DFT results

- monolayer SnSe (SnS type), at -1% biaxial strain, in a form that is relaxed from a start with the two planes slid opposite ways, and the metals close together between the chalcogens, on the polar form's lattice: DFT (r2SCAN) (remark: not checked against measurements) energy relative to the polar form 187.46 meV per 4-atom cell
- extra tin atom in amorphous SiO2 with an OH content of one group per six Si atoms, Fermi level at the middle of the band gap: HSE06 on r²SCAN geometries (remark: not checked against measurements; the glass is a bond-switching model; no lower charge was tried) most stable charge state 0.00 e
- wurtzite AlN, defect pair of a Ca substitutional on Al and a Ca substitutional on Al, charge -1, spin 1/2, about Cs symmetry, nucleus: Al with 4 N at 1.84 to 1.91 Å, 2.99 Å from the atom with the most spin: PBEsol on HSE06 geometries (remark: the isotropic part lacks core polarization) isotropic ²⁷Al hyperfine coupling a 0.77 MHz, axial ²⁷Al hyperfine coupling b (A∥ = a + 2b) 0.41 MHz
- Al2O3 on Al0.25Ga0.75N(0001), N atom (bonded to 1 Al at 1.89 Å and 3 Ga at 1.95 to 1.97 Å; 3.9 Å from the defect's centre; 6.1 Å into the Al0.25Ga0.75N from the interface at the N face (000-1) of Al0.25Ga0.75N) at interstitial H (charge -1; 4.8 Å into the Al0.25Ga0.75N from the interface at the N face (000-1) of Al0.25Ga0.75N) in a stack: PBEsol ΔSCF on HSE06 geometries (remark: atoms' shifts narrowly missed their lab check; one small model of the interface; the glass has partly ordered) core-level N 1s binding-energy shift (relative to the mean line inside the Al0.25Ga0.75N without the defect) -0.27 eV, initial-state part of the N 1s shift (relative to the mean line inside the Al0.25Ga0.75N without the defect) -0.27 eV, final-state (screening) part of the N 1s shift (relative to the mean line inside the Al0.25Ga0.75N without the defect) 0.00 eV
- hexagonal GaN, defect pair of a Ca substitutional on Ga and a F substitutional on N, ground-state configuration in each charge state: DFT (r2SCAN) (remark: not checked against measurements) lowest principal value of the elastic dipole (positive if it expands the crystal) (charge +1, Fermi level at the valence band top) 12.0 eV, middle principal value of the elastic dipole (positive if it expands the crystal) (charge +1, Fermi level at the valence band top) 18.7 eV, highest principal value of the elastic dipole (positive if it expands the crystal) (charge +1, Fermi level at the valence band top) 19.9 eV
- SiHI3(ads) → SiHI2(ads) + I(ads) on HfSi(210) (Si termination, b < c < a setting): rev-vdW-DF2 (remark: not checked against measurements; an adsorbate has partly split) reaction energy (each species adsorbed separately) -0.89 eV
- amorphous HfO2 on amorphous InGaZnO4, Ga atom (bonded to 4 O at 1.82 to 1.92 Å; 3.4 Å from the defect's centre; 4.1 Å into the amorphous InGaZnO4 from the interface) at an O vacancy (charge +2; 2.4 Å into the amorphous InGaZnO4 from the interface) in a stack: hybrid DFT (HSE06) (remark: one small model of the interface; includes a wider rearrangement of the stack; atoms move off their sites) intrinsic-atomic-orbital (IAO) charge of Ga (ground state) 1.10 e
- gas-phase dissociative electron attachment e⁻ + YCp2Br → YCp2 + Br⁻: B2GP-PLYP-D3(BJ)//ωB97X-D3(BJ) (remark: not checked against measurements) thermochemical threshold energy at 0 K 1.76 eV